DFT results

a-B₀.₉Mg₀.₁O₀.₈₈N₀.₃₈/Ge insulator-semiconductor interface | r²SCAN (remark: a learned potential made the glass; this method failed its lab check) | insulator density 1.790 g/cm³ | insulator's optical permittivity 2.338
a-Hf₀.₉La₀.₁O₁.₉₅/GaAs insulator-semiconductor interface | r²SCAN (remark: a learned potential made the glass; this method failed its lab check) | insulator density 8.592 g/cm³ | insulator's optical permittivity 4.111
a-Hf₂P₂O₉/GaN insulator-semiconductor interface | r²SCAN (remark: a learned potential made the glass) | insulator density 4.495 g/cm³ | insulator's optical permittivity 2.609
amorphous La0.7Be0.3O1.35 on 4H-SiC | r²SCAN (remark: a learned potential made the glass) | insulator density 5.687 g/cm³ | insulator's optical permittivity 3.991
a-Si₂Ta₂O₉/Ge insulator-semiconductor interface | r²SCAN (remark: a learned potential made the glass; this method failed its lab check) | insulator density 4.570 g/cm³ | insulator's optical permittivity 2.940
amorphous Zr0.9Al0.1O1.95 on monolayer WSe2 | r²SCAN (remark: a learned potential made the glass; this method failed its lab check) | insulator density 5.057 g/cm³ | insulator's optical permittivity 4.309
a-Nd₀.₆Ca₀.₄O₁.₃/1L MoS₂ insulator-semiconductor interface | r²SCAN (remark: a learned potential made the glass; this method failed its lab check) | insulator density 5.131 g/cm³ | insulator's optical permittivity 3.711
a-Al₂Si₂O₇/1L MoSe₂ insulator-semiconductor interface | r²SCAN (remark: a learned potential made the glass; this method failed its lab check) | insulator density 2.375 g/cm³ | insulator's optical permittivity 2.264
amorphous B0.6Ba0.4O1.11N0.12 on Si | r²SCAN (remark: a learned potential made the glass; this method failed its lab check) | insulator density 3.547 g/cm³ | insulator's optical permittivity 2.605
a-Sn₀.₇Ta₀.₃O₂.₁₅/GaN insulator-semiconductor interface | r²SCAN (remark: a learned potential made the glass) | insulator density 6.487 g/cm³ | insulator's optical permittivity 3.886
a-Hf₀.₈Al₀.₂O₁.₁₆N₀.₅/GaN insulator-semiconductor interface | r²SCAN (remark: a learned potential made the glass) | insulator density 8.576 g/cm³ | insulator's optical permittivity 4.804
a-Dy₂Hf₂O₇/GaN insulator-semiconductor interface | r²SCAN (remark: a learned potential made the glass) | insulator density 8.790 g/cm³ | insulator's optical permittivity 3.996